Computed values

α-quartz SiO₂ [P3₂21], fluorine–germanium defect pair (F_O–Ge_Si), charge 0, spin 1/2, about C1 symmetry, nucleus: O with 2 Si at 1.61 to 1.62 Å, 2.8 Å from the atom with the most spin by PBEsol on HSE06 geometries => isotropic ¹⁷O hyperfine constant A_iso -58.9 MHz, ¹⁷O axial hyperfine parameter b with A∥ = a + 2b -8.67 MHz, ¹⁷O quadrupolar coupling constant C_Q -5.13 MHz, Voronoi spin population of the atom 0.080 electrons
monoclinic HfO₂ [P2₁/c], nickel interstitial, charge +3, spin 1/2, about C1 symmetry, nucleus: O with 1 Ni at 1.83 Å and 3 Hf at 2.18 to 2.22 Å, 1.83 Å from the atom with the most spin, the lower in isotropic coupling's size of 2 such by DD-PBE0 on HSE06 geometries => isotropic ¹⁷O hyperfine constant A_iso -3.89 MHz, ¹⁷O axial hyperfine parameter b with A∥ = a + 2b 4.23 MHz, ¹⁷O quadrupolar coupling constant C_Q -6.21 MHz, Voronoi spin population of the atom -0.018 electrons
c-In₂O₃, nitrogen interstitial, charge +1, spin 1, about C1 symmetry, nucleus: O with 4 In at 2.16 to 2.26 Å, 2.78 Å from the atom with the most spin by PBEsol on HSE06 geometries => isotropic ¹⁷O hyperfine constant A_iso -6.85 MHz, ¹⁷O axial hyperfine parameter b with A∥ = a + 2b -2.57 MHz, ¹⁷O quadrupolar coupling constant C_Q 1.99 MHz, Voronoi spin population of the atom 0.052 electrons
rutile TiO2 [P42/mnm], Fe on Ti's site, charge +2, spin 2, about Cs symmetry, nucleus: O with 3 Ti at 1.91 to 2.01 Å, 4.09 Å from the atom with the most spin, mean of 2 alike by r2SCAN on HSE06 geometries (remark: in a test radical the isotropic part was over 25% off the all-electron value) => isotropic ¹⁷O hyperfine constant A_iso -1.27 MHz, ¹⁷O axial hyperfine parameter b with A∥ = a + 2b -1.22 MHz
β-Ga₂O₃ [C2/m], gallium self-interstitial, charge +2, spin 1/2, about Cs symmetry, nucleus: O with 4 Ga at 1.90 to 2.12 Å, 1.9 Å from the atom with the most spin, mean of 2 alike by HSE06 (remark: this charge is never the stable one) => isotropic ¹⁷O hyperfine constant A_iso -76.2 MHz, ¹⁷O axial hyperfine parameter b with A∥ = a + 2b -9.93 MHz, ¹⁷O quadrupolar coupling constant C_Q 1.83 MHz, EFG asymmetry parameter η 0.51, Voronoi spin population of the atom 0.066 electrons, PAW-sphere s spin population of the atom 0.008 electrons
InGaZnO4 [P2/m], Co on Ga's site, Ga and Zn ordered in rows, charge 0, spin 2, about Cs symmetry, nucleus: O with 1 Co at 1.87 Å, 1 Ga at 1.89 Å and 1 Zn at 2.01 Å, 1.87 Å from the atom with the most spin, mean of 2 alike by r2SCAN on HSE06 geometries (remark: in a test radical the isotropic part was over 25% off the all-electron value) => isotropic ¹⁷O hyperfine constant A_iso -19.6 MHz, ¹⁷O axial hyperfine parameter b with A∥ = a + 2b -3.15 MHz
wurtzite ZnO [P6₃mc], nitrogen interstitial, charge +2, spin 1/2, about Cs symmetry, nucleus: O with 4 Zn at 1.93 to 1.97 Å, 2.71 Å from the atom with the most spin, mean of 2 alike by DD-PBE0 on HSE06 geometries (remark: this charge is never the stable one) => isotropic ¹⁷O hyperfine constant A_iso -2.36 MHz, ¹⁷O axial hyperfine parameter b with A∥ = a + 2b -1.45 MHz, Voronoi spin population of the atom 0.007 electrons
hexagonal GaN, oxygen–vacancy defect pair (O_N–Vac_Ga), charge +1, spin 3/2, about Cs symmetry, nucleus: O with 3 Ga at 1.91 to 1.92 Å, part of the defect, 3.57 Å from the atom with the most spin by r2SCAN on HSE06 geometries (remark: a state with opposed spins is lower; the ground state is unsure; in a test radical the isotropic part was over 25% off the all-electron value) => isotropic ¹⁷O hyperfine constant A_iso -1.26 MHz, ¹⁷O axial hyperfine parameter b with A∥ = a + 2b -0.99 MHz
α-Al₂O₃, aluminum vacancy defect, charge +1, spin 1, about C1 symmetry, nucleus: O with 4 Al at 1.86 to 2.07 Å, 2.28 Å from the atom with the most spin by r2SCAN on HSE06 geometries (remark: the state is in doubt; in a test radical the isotropic part was over 25% off the all-electron value) => isotropic ¹⁷O hyperfine constant A_iso -20.3 MHz, ¹⁷O axial hyperfine parameter b with A∥ = a + 2b -13.4 MHz
sinoite (Si₂N₂O), oxygen–vacancy defect pair (O_N–Vac_N), charge +1, spin 1/2, about C1 symmetry, nucleus: O with 2 Si at 1.70 to 1.71 Å, part of the defect, 4.61 Å from the atom with the most spin by DD-PBE0 on HSE06 geometries (remark: this charge is never the stable one) => isotropic ¹⁷O hyperfine constant A_iso -32.3 MHz, ¹⁷O axial hyperfine parameter b with A∥ = a + 2b -3.65 MHz, ¹⁷O quadrupolar coupling constant C_Q 5.75 MHz, Voronoi spin population of the atom 0.030 electrons
rutile SnO₂, fluorine–vacancy defect pair (F_O–Vac_Sn), charge -2, spin 1/2, about C1 symmetry, nucleus: O with 3 Sn at 2.07 to 2.08 Å, 2.63 Å from the atom with the most spin by DD-PBE0 on HSE06 geometries => isotropic ¹⁷O hyperfine constant A_iso -12.7 MHz, ¹⁷O axial hyperfine parameter b with A∥ = a + 2b -11.5 MHz, ¹⁷O quadrupolar coupling constant C_Q 5.82 MHz, Voronoi spin population of the atom 0.061 electrons
monoclinic ZrO₂, oxygen self-interstitial, charge -1, spin 1/2, about C1 symmetry, nucleus: O with 2 O at 2.04 to 2.32 Å and 3 Zr at 2.11 to 2.36 Å, part of the defect and with the most spin by HSE06 (remark: this charge is never the stable one) => isotropic ¹⁷O hyperfine constant A_iso -56.9 MHz, ¹⁷O axial hyperfine parameter b with A∥ = a + 2b -96.9 MHz, ¹⁷O quadrupolar coupling constant C_Q -8.64 MHz, EFG asymmetry parameter η 0.25, Voronoi spin population of the atom 0.600 electrons, PAW-sphere s spin population of the atom 0.011 electrons